DFT results

formula	symmetry	method	electron occupation of the 4d subshell per rhodium atom	barycentre of the filled part of the Rh 4d band referenced to the Fermi energy [eV]	electron occupation of the 5s subshell per antimony atom	barycentre of the filled part of the Sb 5s band referenced to the Fermi energy [eV]	electron occupation of the 5p subshell per antimony atom	barycentre of the filled part of the Sb 5p band referenced to the Fermi energy [eV]
RhSb2	Pnnm	r2SCAN meta-GGA	8.4	-2.83	1.7	-9.47	3.2	-3.24